At the HSE level, a Zr_Hf-H_i pair in monoclinic HfO2 (spin magnetic moments of 0 and 1 μB in charge states +1 and 0, respectively) (remark: one charge is never the lowest (negative U)) shows a mass-weighted displacement ΔQ between charge states +1 and 0 of 1.91 amu^½ Å and a maximum atomic displacement between charge states +1 and 0 of 0.18 Å. At the HSE level, the point defect Os_Al in alpha-Al2O3 (spin magnetic moments of 3 and 2 μB in charge states +2 and +1, respectively) shows a mass-weighted displacement ΔQ between charge states +2 and +1 of 0.96 amu^½ Å and a maximum atomic displacement between charge states +2 and +1 of 0.08 Å. At the HSE level, Re on Ga's site in wurtzite GaN (P63mc) (net spin 1 μB at charge +1 and 0 μB at charge 0) shows a mass-weighted displacement ΔQ between charge states +1 and 0 of 1.65 amu^½ Å and a maximum atomic displacement between charge states +1 and 0 of 0.09 Å. According to HISS, the point defect Mg_Si in Si (spin magnetic moments of 1 and 0 μB in charge states -1 and -2, respectively) has a mass-weighted displacement ΔQ between charge states -1 and -2 of 1.34 amu^½ Å and a maximum atomic displacement between charge states -1 and -2 of 0.15 Å. According to HSE, interstitial hydrogen close to the interface of m-HfO2(001) with amorphous SiO2 (0.6 Å into the monoclinic HfO2 from interface 2, bonded to 1 O at charge +2, bonded to 1 Hf + 1 Si at charge -1) (remark: one site in one model; its depth differs with its charge; this method missed its lab check; includes rebonding) has a mass-weighted displacement ΔQ between charge states +1 and -1 of 11.8 amu^½ Å. At the HSE level, an O vacancy near the interface in Hf0.5Zr0.5O2/SiO2/Si(001) (0.8 Å into the amorphous SiO2 from interface 3, the second interface of SiO2 with Hf0.5Zr0.5O2, at a site bonded to 1 Hf + 1 Si + 1 Zr) (remark: one site in one model; one charge is only metastable; the defect moves or rebonds away from this site; not converged with the cell's size; this method missed its lab check; includes rebonding) shows a mass-weighted displacement ΔQ between charge states +2 and 0 of 11.0 amu^½ Å. According to r²SCAN, the point defect P_O in InGaZnO4 (P2/m) (cation-ordered structure, O site coordinated by 2 Ga + 2 Zn (mean distance 2.03 Å), total magnetic moment 1 μB for q = +2 and 0 μB for q = +1) (remark: one charge is never the lowest (negative U)) has a mass-weighted displacement ΔQ between charge states +2 and +1 of 2.98 amu^½ Å and a maximum atomic displacement between charge states +2 and +1 of 0.13 Å. According to r²SCAN, the point defect V_Si in sinoite (Si2N2O) (spin magnetic moments of 1 and 0 μB in charge states +1 and 0, respectively) has a mass-weighted displacement ΔQ between charge states +1 and 0 of 1.82 amu^½ Å and a maximum atomic displacement between charge states +1 and 0 of 0.31 Å. According to HISS, the point defect Sb_Si in alpha-quartz SiO2 (P3_221) (spin magnetic moments of 0 and 1 μB in charge states +1 and 0, respectively) has a mass-weighted displacement ΔQ between charge states +1 and 0 of 6.02 amu^½ Å and a maximum atomic displacement between charge states +1 and 0 of 0.72 Å. At the HISS level, Ga on Si's site in β-Si3N4 (P63/m) (net spin 1 μB at charge 0 and 0 μB at charge -1) shows a mass-weighted displacement ΔQ between charge states 0 and -1 of 1.34 amu^½ Å and a maximum atomic displacement between charge states 0 and -1 of 0.10 Å. At the DD-r2SCAN level, Li on Ga's site in β-Ga2O3 (C2/m) (on the Ga site with 4 O neighbours at a mean 1.84 Å, net spin 3 μB at charge +1 and 2 μB at charge 0, in a metastable form at charge 0) (remark: the spin is unsure) shows a mass-weighted displacement ΔQ between charge states +1 and 0 of 2.43 amu^½ Å and a maximum atomic displacement between charge states +1 and 0 of 0.17 Å. According to HSE, O interstitial near the amorphous Al2O3/amorphous InGaZn4O7 interface (7.0 Å into the amorphous InGaZn4O7 from interface 2, bonded to 1 In + 3 Zn at charge +2, bonded to 1 Ga + 2 In + 1 Zn at charge -2) (remark: one site in one model; a metastable level; the glass itself may hold the carrier; the defect moves or rebonds away from this site; this method missed its lab check; includes rebonding) has a mass-weighted displacement ΔQ between charge states 0 and -1 of 12.5 amu^½ Å. According to HISS, K on Zn's site in wurtzite ZnO (P63mc) (net spin 1 μB at charge 0 and 0 μB at charge -1) has a mass-weighted displacement ΔQ between charge states 0 and -1 of 3.19 amu^½ Å and a maximum atomic displacement between charge states 0 and -1 of 0.21 Å. At the r²SCAN level, As on C's site in C (Fd-3m) (net spin 0 μB at charge +1 and 1 μB at charge 0) (remark: depends on the cell's size) shows a mass-weighted displacement ΔQ between charge states +1 and 0 of 0.37 amu^½ Å and a maximum atomic displacement between charge states +1 and 0 of 0.04 Å. At the HISS level, the point defect Os_Zr in monoclinic ZrO2 (P2_1/c) (net magnetization 1 μB (q = -3), 0 μB (q = -4), metastable geometry for q = -3) (remark: one charge is never the lowest (negative U)) shows a mass-weighted displacement ΔQ between charge states -3 and -4 of 2.10 amu^½ Å and a maximum atomic displacement between charge states -3 and -4 of 0.14 Å. According to HSE, oxygen vacancy (V_O) in the vicinity of the Si2N2O/Si(001) interface (interface 2, depth 2.8 Å into a-Si2N2O, 2 silicon neighbors) (remark: one site in one model; this method missed its lab check; includes rebonding) has a mass-weighted displacement ΔQ between charge states +2 and 0 of 13.6 amu^½ Å.